Calculated properties

Ga₂TeS (P3m1, No. 156), P3m1 configuration, 17% heteroatomic pairs / evGW0@r²SCAN / calculated bandgap 1.20 eV
wurtzite cadmium selenide, uniaxial strain ε = +2.4% along [1-100] / optB88-vdW / calculated bandgap 0.37 eV; vs expt.: unstrained CdSe (hexagonal, P63mc): band gap 1.75 eV
VW₂Se₄Te₂ (P3m1, No. 156) / DFT-LDA / calculated bandgap 0.00 eV
Ti₄CoAu₈Al₃ (P4/mmm, No. 123), under an applied pressure of 8 GPa / HSEsol / calculated bandgap 0.00 eV
cubic perovskite TlNiF₃ (Pm-3m, No. 221), under biaxial strain of +2% in the (110) plane / MS1 / calculated bandgap 2.80 eV
ZrSeTe (P6₃mc, No. 186) / r²SCAN+D3(BJ) / calculated bandgap 0.00 eV
Nb₅Ir₇ (Pmm2, No. 25) / DFT-LDA / calculated bandgap 0.00 eV
La5Cu4Al (P4/mmm) / HSE06 hybrid DFT / calculated bandgap 0.00 eV
Sb₃AsS₃ (R-3m, No. 166) / DFT-LDA / calculated bandgap 0.00 eV
LiAgAl₂Sn₂Se₈ (Imm2, No. 44), uniaxial strain ε = +0.5% along [001] / GW (G₀W₀@PBEsol) / calculated bandgap 0.59 eV
scheelite-type PbWO4 (I41/a) / HSE06 hybrid DFT / calculated bandgap 4.28 eV; vs expt.: band gap 3.9 eV (scheelite)
GaIn₃AlN₅ (R3m, No. 160) / HSE06 hybrid DFT / calculated bandgap 1.17 eV
Co₅Cu (P2/m, No. 10), under biaxial strain of +3% in the (010) plane / TPSS / calculated bandgap 0.00 eV
MgIr₂Pb₂ (Pmmn, No. 59), at the lattice parameters of MgIr₂Sn₂ / HSE06 hybrid DFT / calculated bandgap 0.00 eV
C₄H₁₂Cl₂CoN₂₀ (P4nc, No. 104), under an applied pressure of 8 GPa / HSE06 hybrid DFT / calculated bandgap 3.81 eV
HfMo₂Si₃C₆ (P3m1, No. 156) / M06-SX / calculated bandgap 0.00 eV
In₃B₂As₅ (Imm2, No. 44) / r2SCAN meta-GGA / calculated bandgap 0.18 eV
In5GaP3Sb3 (P3m1) / vdW-DF-C09 / calculated bandgap 0.00 eV
Nb₂Ti₂BiSb (I4mm, No. 107), at the lattice parameters of Zr₂Ti₂BiSb / r2SCAN meta-GGA / calculated bandgap 0.00 eV
Mg₅Pd₄Pt (P4/mmm, No. 123) / HSE06 hybrid DFT / calculated bandgap 0.00 eV
copper zinc silicon sulfide (Ama2, No. 40) / HSE06 hybrid DFT / calculated bandgap 2.44 eV; vs expt.: Cu2ZnSiS4 (phase not stated): optical gap 3.25 eV (300 K, unpolarized, absorption)
layered perovskite Rb₂NiF₄, 120° spiral magnetic order / WC / calculated bandgap 0.60 eV
SnGe3O8 (C2/m), -2% uniaxial strain along [100] / HSE06@PBE / calculated bandgap 3.22 eV
Y₅NiSe₄ (I4/m, No. 87), biaxially strained by +2.4% in the (001) plane, cell otherwise fixed / HSE06 hybrid DFT / calculated bandgap 0.00 eV
face-centered cubic argon, under an applied pressure of 3 GPa / HSE06+D3 / calculated bandgap 10.75 eV; vs expt.: Ar (solid, Fm-3m) at ambient pressure: band gap 14.16 eV
UGeSe (I4/mmm), +0.5% uniaxial strain along [001] / HSE06 hybrid DFT / calculated bandgap 0.00 eV
Ti₁₅Cd₆Bi₂As (Fmmm, No. 69) / rev-vdW-DF2 / calculated bandgap 0.00 eV
Ga5PSb4 (I-4), at 3 GPa / r2SCAN meta-GGA / calculated bandgap 1.00 eV
Co₃NiCu₂ (Amm2, No. 38) / OFR2 / calculated bandgap 0.00 eV
SrBi₂TiO₆ (R3, No. 146), under an applied pressure of 12 GPa / DFT (PBEsol) / calculated bandgap 2.68 eV
Nb₃TiSi₂Sn₂ (P3m1, No. 156) / M06-SX / calculated bandgap 0.00 eV
rutile vanadium dioxide, ε = +3% along [110], all other strain components zero / r2SCAN meta-GGA / calculated bandgap 0.00 eV; vs expt.: unstrained VO2 (monoclinic M1, P21/c): optical gap 0.6 eV